First-principles data

crystal  symmetry  case  method  work function Φ [eV]
tetragonal Ba₂Au  I4/mcm, no. 140  (100) surface, 7.8 Å film  HSE  2.36